Calculated properties

With DFT (PBEsol), we obtain for Sn5SSe3Te in I4mm (-2% [001] uniaxial strain) a volume per atom of 26 A^3/atom. Calculations on Co9AgCu2 in P-1 (P-1 ordering, 50% unlike pairs) with DFT (PBEsol) yield a volumetric mass density of 9.536 g/cm³, an avg. NN distance rNN of 2.431 angstrom, an a-axis lattice constant of 4.340 angstrom, a b lattice parameter of 6.642 angstrom and a unit-cell edge length c of 9.670 angstrom. Calculations on VCrPt6 in P4/mmm with HSE06 hybrid DFT yield a calculated VBM–CBM gap of 0.0 eV. With DFT (PBEsol), we obtain for YTiTaO6 in P42nm a calculated lowest direct band-gap energy E_dir of 2.315 eV.